Calculated properties

compound  space group  method  result
BaGeP2  P41212  HSE  calculated smallest direct gap 1.55 eV
Sr5LaV2O7N3  P-1, no. 2  HSE  calculated smallest direct gap 3.56 eV
LaGdUO6  Imm2, no. 44  HSE  calculated smallest direct gap 3.29 eV
Ca3La2Si4B4O20  P-1, no. 2  HSE  calculated smallest direct gap 6.82 eV; calculated density 3.89 g/cm^3; energy above the lowest-energy combination of other phases 55 meV per atom